Simulation summary

hydroxylated (1̄11) surface of monoclinic ZrO₂ with 4.5 bridging OH groups per nm², surface Zr atom (bonded to 6 O, and to Cl of the adsorbate; 1.5 Å below the adsorbate-free surface's top heavy atom) beside reacted SiH2Cl2 (split into SiH2 (on O) and 2 × Cl (on Zr)), adsorbate coverage of 0.75 per nm² by r2SCAN ΔSCF on r2SCAN+rVV10 geometries (remark: its lab check passed, but had no case like this; its calibration, in a metal, may not carry over; other products may be lower; less sure for a transition metal in a compound) → core-level Zr 3d5/2 binding energy (from the vacuum level of the adsorbate-free surface, calibrated to one measured line) 185.89 eV